First-principles data

Task: estimate the rev-vdW-DF2 result for AlH(CH3)Cl surface species on a Ni2Al3(10-11) slab with aluminum termination (remark: this method missed its lab check on binding energies).
Answer: harmonic free energy of adsorption at 10 Pa (200 °C) -0.95 eV, harmonic free energy of adsorption at 10 Pa (300 °C) -0.68 eV and harmonic free energy of adsorption at 10 Pa (400 °C) -0.41 eV

Task: estimate the rev-vdW-DF2 result for HCN adsorbed on the Al/Ru-terminated RuAl(110) surface (remark: this method missed its lab check on binding energies).
Answer: harmonic free energy of adsorption at 10 Pa (200 °C) -1.03 eV, harmonic free energy of adsorption at 10 Pa (300 °C) -0.77 eV and harmonic free energy of adsorption at 10 Pa (400 °C) -0.51 eV

Q: What does optB88-vdW//rev-vdW-DF2 give for Ir(CH2CHCH2)3* on Ir(100) (remark: the same calculation in rev-vdW-DF2 missed its lab check on binding energies)?
A: The harmonic free energy of adsorption at 10 Pa (200 °C) is -0.44 eV, the harmonic free energy of adsorption at 10 Pa (300 °C) is -0.16 eV and the harmonic free energy of adsorption at 10 Pa (400 °C) is 0.13 eV.

Q: What does r2SCAN+rVV10//rev-vdW-DF2 give for Al(CH3CH(CH2)CH3)3 adsorbed on Al/Cu-terminated η2-CuAl(001) (axes b < c < a) (remark: the same calculation in rev-vdW-DF2 missed its lab check on binding energies; a pose with a barely broken bond is lower; some starts fell apart, so it may be short-lived)?
A: The harmonic free energy of adsorption at 10 Pa (200 °C) is -0.23 eV, the harmonic free energy of adsorption at 10 Pa (300 °C) is 0.07 eV and the harmonic free energy of adsorption at 10 Pa (400 °C) is 0.37 eV.